DFT results

crystal	symmetry	method	compression modulus [GPa]
LaYPdCu	F4̄3m, No. 216	PET-OMat-S (machine-learned potential)	70
Pt₃SO₃	R3̄c, No. 167	SevenNet-l3i5 (machine-learned potential)	164
KLi₂As	R3̄m, No. 166	GGA-PBEsol	21
IrPt8	I4/mmm	PET-MAD-S 1.6 (machine-learned potential)	231